amorphous In-Ga mixed oxide with a molar In-to-Ga ratio of 2:1, 108 O atoms, defect-free, melt-quenched sample 3 / LAK on r2SCAN geometries (remark: such values missed their lab check; a learned potential made the glass) / all-site mean magnitude of C_Q (e²qQ/h) for ¹⁷O 3.34 MHz / mean absolute ¹⁷O quadrupolar coupling constant C_Q over the 52 sites coordinated by 3 metal atoms 4.44 MHz / mean absolute ¹⁷O quadrupolar coupling constant C_Q over the 54 sites coordinated by 4 metal atoms 2.34 MHz